r2SCAN+rVV10 run on a single Pb adatom on bare β-Mo2N(001) (remark: this method missed its lab check on barriers; the slab's magnetism may be an artefact) finished: hopping barrier along the easiest diffusion direction = 0.885 eV
r²SCAN run on amorphous Ga2O3, Ga atom (bonded to 5 O; 3.85 Å from the defect) at interstitial H (charge -1; as a hydroxyl; nearest metals Ga at 2.4 Å, Ga at 2.5 Å, Ga at 2.6 Å, Ga at 2.6 Å and Ga at 2.9 Å) (remark: not checked against measurements; a learned potential made the glass; metals trap two of the electrons; includes a lasting rearrangement of the glass; without the cell's charged background, about 0.2 eV higher per unit of positive charge; with the core hole its sign may differ) finished: initial-state contribution to the Ga 1s binding energy shift from the average over Ga atoms in the defect-free film = -0.23 eV, initial-state Ga 1s core-level shift (CLS) from the same atom's binding energy in the pristine structure = 0.18 eV
HISS run on regular near-interface Hf-O bond for (100)-oriented orthorhombic HfO₂ on amorphous SiO₂, 0.6 Å into the orthorhombic HfO2 from interface 1, total charge 0, reaction: Hf-O + H2O → Hf-OH + H-O (remark: one path at one site in one model; not checked against measurements) finished: reaction energy, ΔE = 0.06 eV
r2SCAN+rVV10 run on hydroxylated α-cristobalite SiO₂(101) (single silanols, 4.9 OH/nm²), C atom (in C3H8O2V; bonded to 3 H and C; one of 2 alike) of the adsorbed product of the step O-VO(OiPr)2* → O-VHO(OiPr)* + Me2C=O (earlier: VO(OiPr)3 binds at O-H and loses OiPr as iPrOH), adsorbed at a surface density of 0.61 × 10¹⁴ per cm² (remark: the product may have lower forms) finished: bonded C–H distance = 1.09 Å, r(C-C) = 1.51 Å, height along the surface normal, measured from the adsorbate-free slab's topmost heavy atom = 1.4 Å
r2SCAN+rVV10 run on germanium (100) surface (2×1) whose dimers each carry one hydrogen atom and one OH group, with all the groups on the same side of the row, Al atom (in C4H10AlO; bonded to O and C, and to 2 O of the surface) of the adsorbed product of the step O-H* + AlMe2(OiPr) → O-AlMe(OiPr)* + CH4, adsorbed at a surface density of 0.78 × 10¹⁴ per cm² (remark: the product may have lower forms) finished: bonded Al–O distance = 1.73 Å, bonded Al–C distance = 1.95 Å, shortest adsorbate–surface Al–O distance = 1.75 Å, longest adsorbate–surface Al–O bond = 1.93 Å, height along the surface normal, measured from the adsorbate-free slab's topmost heavy atom = 0.9 Å
r2SCAN+rVV10 run on 10-cation-layer rutile (P42/mnm) TiO₂(001) slab in vacuum, 2×2 surface cell, 84 Å², top and bottom faces each with 2 substitutions of 2 Cl for one O (remark: the same calculation in HSE06 missed its lab check; the k-mesh can miss a band edge) finished: ionisation energy from the bulk band edge (mean of both faces) = 8.12 eV
optB88-vdW//rev-vdW-DF2 run on dissociation of adsorbed CH₃OH into adsorbed CH₂OH and H on CH₂CHCHCH₂-precovered Mo(110) (1.8 CH₂CHCHCH₂ per nm²), simulation cell of 1.12 nm² in the surface plane (remark: the same calculation in rev-vdW-DF2 missed its lab check on clean surfaces' barriers; the layer has a lower arrangement that the search missed; any barrier to entering the layer is left out) finished: energy of the activated complex relative to the reactant in the gas phase = 0.09 eV
DD-PBE0 on HSE06 geometries run on zinc-blende GaAs (F-43m), Ga on As's site next to a vacancy of As, charge 0, spin 1/2, about C1 symmetry, nucleus: As with 4 Ga at 2.45 to 2.50 Å, 4.12 Å from the atom with the most spin finished: eQV_zz/h at the ⁷⁵As nucleus = 19.4 MHz, Voronoi spin population of the atom = 0.061 electrons
r2SCAN on HSE06 geometries run on cubic diamond (C), substitutional Mo dopant (Mo_C), charge -1, spin 1/2, about D2d symmetry, nucleus: C with 3 C at 1.50 Å and 1 Mo at 1.86 Å, 1.86 Å from the atom with the most spin, mean of 4 alike (remark: in a test radical the isotropic part was over 25% off the all-electron value) finished: isotropic ¹³C hyperfine coupling constant = -12.0 MHz, ¹³C anisotropic hyperfine parameter b (A∥ = a + 2b) = 0.84 MHz
r2SCAN+rVV10 run on a single Rh adatom on Si(100)-(2×1), with one H on each dimer atom (remark: this method missed its lab check on barriers; the adatom is metastable, as it's lower once it enters or rearranges the surface; it may sink or react before it hops; it lies within the top layers, so is no ordinary adatom) finished: hopping barrier along the easiest diffusion direction = 0.706 eV, activation energy for adatom hopping in the second easiest direction = 1.296 eV
HSE06 run on SiO2 on the polar faces of 4H-SiC, Si atom (bonded to 4 C at 1.79 to 1.90 Å; bonded to the added C; 5.8 Å into the 4H-SiC from the interface at the Si face (0001) of 4H-SiC) at interstitial C (charge 0; spin moment 2 μB; 6.8 Å into the 4H-SiC from the interface at the Si face (0001) of 4H-SiC) in a stack (remark: one small model of the interface) finished: ground-state Si partial charge from intrinsic atomic orbitals = 1.10 e
LAK on r2SCAN geometries run on wz-CdSe (P6_3mc) with 1.39% Al substitution on the Cd sublattice, 2.4×10²⁰ cm⁻³, periodically arranged neutral impurities, cell dimensions from r2SCAN+rVV10 for the undoped crystal, no spin-orbit interaction (remark: not checked against measurements) finished: doping-induced shift of the lowest sublevel of the split valence band edge = -0.261 eV, VBM spectral weight (lowest split component) = 9 %, valence band edge shift due to doping (second split component from the bottom) = -0.002 eV, spectral weight of the second-lowest sublevel of the split valence band edge = 88 %
G0W0@ωB97X-D3(BJ)//ωB97X-D3(BJ) run on gaseous Ir(acac)(CO), name: (acetylacetonato)(carbonyl)iridium (remark: not checked against measurements) finished: EB of occupied level 1 (numbered from the HOMO, degenerate levels grouped) = 7.5 eV, EB of occupied level 2 (numbered from the HOMO, degenerate levels grouped) = 7.8 eV, EB of occupied level 3 (numbered from the HOMO, degenerate levels grouped) = 8.3 eV, EB of occupied level 4 (numbered from the HOMO, degenerate levels grouped) = 9.0 eV, EB of occupied level 5 (numbered from the HOMO, degenerate levels grouped) = 9.5 eV, EB of occupied level 6 (numbered from the HOMO, degenerate levels grouped) = 11.0 eV
RPBE//rev-vdW-DF2 run on CH₃CH₂OH* → CH₃CHOH* + H* on Ru(0001) precovered with 0.6 cymene nm⁻², 1.59 nm² cell, cymene: p-cymene (remark: not checked against measurements) finished: ΔE of reaction with adsorbates at infinite separation = 0.18 eV
ωB97M-V//ωB97X-D3(BJ) run on the gas-phase silylation Sc(Me-amd)Cp2 + SiH4 → Sc(SiH3)Cp2 + HMe-amd, HMe-amd: N,N'-dimethylacetamidine, Me-amd: N,N'-dimethylacetamidinate finished: Eckart tunnelling factor κ at 100 °C for the highest TS = 1, Eckart tunnelling factor κ at 200 °C for the highest TS = 1, Eckart tunnelling factor κ at 300 °C for the highest TS = 1, Eckart tunnelling factor κ at 400 °C for the highest TS = 1
PBEsol ΔSCF on r2SCAN+rVV10 geometries run on clean (101̄0) surface of GaN, surface Ga atom (bonded to 3 N, and to O of the adsorbate; 0.1 Å below the adsorbate-free surface's top heavy atom) beside intact adsorbed Mo(CO)6, adsorbed at a surface density of 1.01 × 10¹⁴ per cm² (remark: its lab check passed, but had no case like this) finished: Ga 2p3/2 chemical shift referenced to the substrate's own Ga 2p3/2 line = 0.39 eV